Relaxed structures from a DFT study of the recoil ejection of HCl from the surface of initially bare monoclinic HfO2(-111), then modified (added HCl: 10.7 per nm²)

They can include metastable forms, forms that only their symmetry keeps from distorting, and reference structures, such as a clean host or a free molecule. Many lattices were held, and may come from another functional. Learned potentials proposed many of the starting structures, and made any amorphous part.

A slab (14 Cl, 14 H, 36 Hf and 72 O atoms), relaxed in r2SCAN with the first 36 atoms held:
136
Lattice="11.8704 0 0 -4.9449 11.0328 0 0 0 28.6" pbc="T T F"
O 7.925 3.174 2
O 2.319 6.852 2
O -3.286 10.529 2
O 10.59 0.415 2.448
O 4.985 4.093 2.448
O -0.62 7.771 2.448
O 4.385 0.5 2.553
O -1.22 4.177 2.553
O 5.045 7.855 2.553
O 8.164 0.628 2.949
Hf 9.442 2.306 2.904
O 2.559 4.306 2.949
Hf 3.837 5.984 2.904
O -3.046 7.983 2.949
Hf -1.768 9.662 2.904
O 1.771 1.988 3.135
O 8.036 5.665 3.135
O 2.431 9.343 3.135
Hf 3.791 2.556 3.16
Hf -1.815 6.234 3.16
Hf 4.451 9.911 3.16
Hf 6.25 0.095 3.445
Hf 0.579 0.316 3.425
Hf 0.645 3.773 3.445
Hf 6.844 3.994 3.425
Hf 6.91 7.45 3.445
Hf 1.239 7.671 3.425
O 5.826 2.099 3.943
O 0.221 5.776 3.943
O 6.486 9.454 3.943
O -0.571 2.208 4.154
O 5.695 5.886 4.154
O 0.089 9.564 4.154
O 8.513 3.061 4.492
O 2.908 6.738 4.492
O -2.697 10.416 4.492
O 3.723 2.885 5.13
O -1.859 6.578 5.127
O 4.39 10.246 5.125
O 6.624 0.164 5.493
O 1.035 3.849 5.496
O 7.3 7.519 5.498
O 0.233 0.267 5.712
O 6.49 3.937 5.739
O 0.887 7.631 5.728
Hf 6.138 9.385 6.04
Hf 5.486 2.028 6.059
Hf -0.134 5.704 6.058
O 4.216 0.424 6.241
Hf -0.288 2.245 6.215
O -1.384 4.089 6.208
Hf 5.995 5.912 6.237
O 4.89 7.768 6.219
Hf 0.368 9.619 6.279
Hf 2.928 7.187 6.439
O 9.658 1.665 6.541
Hf 8.539 3.477 6.495
O 4.049 5.366 6.545
Hf -2.675 10.866 6.471
O -1.559 9.048 6.562
Hf 2.792 3.777 6.75
Hf -2.807 7.449 6.739
Hf 8.384 0.103 6.758
O 1.724 1.837 7.05
O 8.083 5.492 6.996
O 2.417 9.196 7.007
O -3.955 9.297 7.244
O 7.218 1.876 7.261
O 1.647 5.614 7.259
O 4.474 2.905 7.628
O -1.105 6.564 7.638
O 5.134 10.219 7.607
O -0.278 2.637 8.277
O 6.109 6.293 8.276
O 0.426 10.017 8.373
O 8.718 3.555 8.59
O 3.262 7.343 8.56
H -1.126 2.838 8.713
O -2.369 11.022 8.665
O -3.206 7.321 8.817
O 2.376 3.673 8.858
O 3.117 10.994 8.889
Hf 7.815 5.305 9.11
Hf 2.087 9.073 9.104
Hf 1.374 1.735 9.166
O 0.201 0.1 9.432
Hf 2.025 5.69 9.378
O 0.895 7.476 9.42
Hf -3.61 9.32 9.378
Hf 7.571 2.01 9.498
O 6.451 3.838 9.527
O 6.287 8.729 9.571
Hf 5.19 10.543 9.649
O 5.57 1.43 9.672
Hf 4.516 3.301 9.666
Hf -1.129 6.979 9.678
Hf 5.027 7.117 9.677
O 0.084 5.193 9.808
O 4.034 5.324 9.841
O -1.603 8.96 9.899
Hf -0.661 10.867 9.945
O 9.645 1.492 9.97
H -0.1 4.394 10.338
O 3.149 1.719 10.356
O -2.489 5.555 10.429
O 3.841 8.835 10.411
H 10.105 1.947 10.699
H 3.055 1.757 11.334
Cl 0.456 2.575 11.303
H 9.557 5.094 11.285
Cl 1.316 9.932 11.297
Cl 6.603 6.286 11.356
H 3.815 9.036 11.37
O 2.162 5.602 11.546
O -3.745 9.258 11.508
Cl 7.607 2.179 11.901
H 2.923 5.102 11.93
H 7.281 9.545 11.942
H -2.972 9.588 12.036
Cl 4.448 3.593 12.232
H 1.459 5.644 12.232
Cl -0.653 7.246 12.206
Cl 5.474 10.504 12.154
Cl -1.429 10.868 12.368
Cl 9.929 4.276 13.194
H 6.343 4.255 13.395
Cl 3.775 7.701 13.639
H 7.941 4.041 13.675
O 7.082 4.428 14.032
H 2.703 7.039 13.957
H 7.307 5.425 14.142
Cl 8.316 7.052 14.328
Cl 1.088 5.429 14.435
Hf -1.211 6.267 14.626
Cl -0.564 8.345 15.458
Cl -1.67 5.124 16.59
